{"compound": "cubic La₁₂GeSi₆", "space_group": "Im3̄", "method": "DFT-r2SCAN", "zz component of the La electric-field-gradient tensor in its principal axis system [×10²¹ V/m²]": 10.8, "η of the EFG at La": 0.28, "magnitude of e²qQ/h at the La site [MHz]": 53.8, "highest NQR transition frequency for La [MHz]": 11.4, "zz component of the Ge electric-field-gradient tensor in its principal axis system [×10²¹ V/m²]": 0.00, "zz component of the Si electric-field-gradient tensor in its principal axis system [×10²¹ V/m²]": -1.71}